Computed values

Crystal  System  Method  Remark  Result
hydroxylated monoclinic ZrO2(-111), with 4.5 bridging OH per nm²  reaction O-H* + HfCl4 → O-HfCl3* + HCl at a full inhibitor layer of acetic acid (bound by AcOH + OH* → C2H3O2* + H2O; 4.5 per nm²), less one molecule per cell,, 1.33 nm² cell, gas at 10 Pa  transition-state theory on optB88-vdW//r²SCAN+rVV10  not checked against measurements; with estimated vibrations  log10 of the net rate per site in s⁻¹ at 150 °C, ignoring competing reactions 3.5; log10 of the net rate per site in s⁻¹ at 250 °C, ignoring competing reactions 4.1; log10 of the net rate per site in s⁻¹ at 350 °C, ignoring competing reactions 4.1
(0001)-oriented Ru with a (2×2) superstructure of hcp-bound O (one O per four surface Ru atoms)  MoO2Cl2 adsorbed on a full inhibitor layer of aniline (bound by aniline → C6H6N* + ½ H2; 4.0 per nm²), supercell area of 1.76 nm²  rev-vdW-DF2//r²SCAN+rVV10  not checked against measurements  adsorption energy of the intact molecule, negative when bound -0.57 eV
amorphous HfO2 with 6.7 OH per nm²  reaction O-H* + HfCl4 → O-HfCl3* + HCl at a full inhibitor layer of butyltrihydroxysilane (bound by Si(nBu)(OH)3 + OH* → SiC4H11O3* + H2O; 4.2 per nm²), less one molecule per cell,, 1.19 nm² cell  HSE06-D3(BJ)//r²SCAN+rVV10  not checked against measurements; from a constrained structure, not a true saddle; one patch of a glass that a learned potential made; the reference layer relaxed to a lower form  transition-state energy relative to the separated reactants -0.53 eV; Ea from the adsorbed state 1.16 eV; ΔETS = ETS(with inhibitor) − ETS(without inhibitor), best site on each surface 1.24 eV
bare TiN(100)  dicarbonyl(cyclopentadienyl)(ethyl)ruthenium adsorbed on a full inhibitor layer of aniline (bound by aniline → C6H6N* + ½ H2; 4.5 per nm²), 1.78 nm² cell, gas at 10 Pa  transition-state theory on optB88-vdW//r²SCAN+rVV10  not checked against measurements; with estimated vibrations  log10(θ) at adsorption-desorption equilibrium for the intact molecule, 250 °C, reactions ignored -9.0
a-SiO2 slab with 4.1 surface OH per nm²  reaction O-H* + Mn(iPr-amd)2 → O-Mn(iPr-amd)* + HiPr-amd (Mn(iPr-amd)2 = bis(N,N'-diisopropylacetamidinato)manganese) at a full inhibitor layer of (dimethylamino)trimethylsilane (bound by SiMe3(NMe2) + H* → SiC3H9* + C2H7N; 2.8 per nm²), less one molecule per cell,, lateral cell area 1.45 nm², under 10 Pa of gas  transition-state theory on r²SCAN+rVV10  not checked against measurements; crowded by its periodic images; one patch of a glass that a learned potential made; the slab has a lower form; with estimated vibrations  log10 of the net rate per site in s⁻¹ at 150 °C, ignoring competing reactions -2.5; log10 of the net rate per site in s⁻¹ at 250 °C, ignoring competing reactions -3.2; log10 of the net rate per site in s⁻¹ at 350 °C, ignoring competing reactions -3.6
Si(100)-(2×1), with one H on each dimer atom, carrying the product of Si-H* + MoCp2H2 → Si-MoH2(C5H5)* + CpH  H2 adsorbed, supercell area of 1.18 nm²  transition-state theory on r²SCAN+rVV10  not checked against measurements; the precursor's own reaction is doubtful  log10 of the pre-exponential for desorption of the adsorbed molecule without reaction, in s⁻¹, at 250 °C 11.2; log10 k_des (k_des in s⁻¹) for desorption of the intact molecule at 150 °C 11.9; log10 k_des (k_des in s⁻¹) for desorption of the intact molecule at 250 °C 11.8; log10 k_des (k_des in s⁻¹) for desorption of the intact molecule at 350 °C 11.7; log10 k_des (k_des in s⁻¹) for desorption of the intact molecule at 450 °C 11.6
clean Cu(111) surface  reaction Hf(OiPr)4 → Hf(OiPr)3* + OiPr* (Hf(OiPr)4 = tetraisopropoxohafnium) at a full inhibitor layer of acetic acid (bound by AcOH → C2H3O2* + ½ H2; 6.7 per nm²), less one molecule per cell,, supercell area of 1.48 nm²  optB88-vdW//r²SCAN+rVV10  not checked against measurements; the inhibitors move aside, over an unknown barrier  transition-state energy relative to the separated reactants 0.15 eV; Ea from the adsorbed state 1.28 eV; ΔETS = ETS(with inhibitor) − ETS(without inhibitor), best site on each surface 1.26 eV; reaction energy to the adsorbed products, relative to the separated reactants -0.10 eV
clean W(110) surface  reaction PC4H11O3* → PC4H10O2* + HO* at a full inhibitor layer of butylphosphonic acid (bound by BuPO3H2 → PC4H10O3* + ½ H2; 5.4 per nm²), supercell area of 1.48 nm²  transition-state theory on r²SCAN+rVV10  this method missed its lab check on layers' densities and losses; an unconfirmed saddle; faster ways of decomposing weren't searched; other bonds change too; the initial surface has a lower form; the product can fall back, so it assumes a further step that takes 1 s; the products may lie far above their lowest places; with estimated vibrations  log10 of the net rate per site in s⁻¹ at 150 °C, ignoring competing reactions 0.7; log10 of the net rate per site in s⁻¹ at 250 °C, ignoring competing reactions 0.6; log10 of the net rate per site in s⁻¹ at 350 °C, ignoring competing reactions 0.5; log10 of the net rate per site in s⁻¹ at 450 °C, ignoring competing reactions 0.4
GaN(0001) surface terminated by OH on three quarters of the top Ga and by H2O on the remaining quarter  reaction O-H* + RuO4 → O-RuO3(OH)*, supercell area of 1.05 nm²  optB88-vdW//r²SCAN+rVV10  not checked against measurements; other bonds change too; the polar slab has an unscreened field; the slab has a lower form  reaction energy from the separated reactants to the adsorbed products, with the surface annealed 0.31 eV
β-Si3N4(0001) with 6.0 OH and 6.0 NH per nm², carrying the product of O-H* + Mo(C6H6)2 → O-Mo(C6H6)(C6H6·H)*  reaction Mo(C6H6)(C6H6·H)* + H2 → MoH(C6H6)* + C6H6·H2, supercell area of 1.50 nm²  optB88-vdW//r²SCAN+rVV10  not checked against measurements; the slab has a lower form  reaction energy to the adsorbed products, relative to the separated reactants 0.35 eV; energy of the separated products relative to the separated reactants 0.80 eV; byproduct desorption energy, E_des 0.45 eV
H-terminated Si0.5Ge0.5(100)-(2×1) (one H per dimer atom)  reaction Ge-H* + MoO2Cl2 → Ge-MoO2Cl* + HCl, supercell area of 1.22 nm²  optB88-vdW//r²SCAN+rVV10  r2SCAN+rVV10 missed its lab check on barriers; one random arrangement of the alloy  Ea from the adsorbed state 1.12 eV; transition-state energy relative to the separated reactants 0.59 eV
Mo(110) with a (2×1) array of threefold-coordinated O adatoms at a coverage of 0.5 ML  reaction [C4H9S]* + MoCl5 → Cl* + [C4H9S]MoCl4* at a full inhibitor layer of butanethiol (bound by BuSH → C4H9S* + ½ H2; 5.0 per nm²), less one molecule per cell,, supercell area of 1.82 nm²  optB88-vdW//r²SCAN+rVV10  not checked against measurements; the reference layer relaxed to a lower form  reaction energy to the adsorbed products, relative to the separated reactants -1.40 eV; energy of the separated products relative to the separated reactants 0.47 eV
2×1-reconstructed Ge(100) with both atoms of each dimer terminated by one H apiece  reaction Ge-H* + PH2(tBu) → Ge-PH(tBu)* + H2 (PH2(tBu) = (tert-butyl)phosphine), supercell area of 1.28 nm²  rev-vdW-DF2//r²SCAN+rVV10  r2SCAN+rVV10 missed its lab check on barriers  Ea from the adsorbed state 1.75 eV; transition-state energy relative to the separated reactants 1.44 eV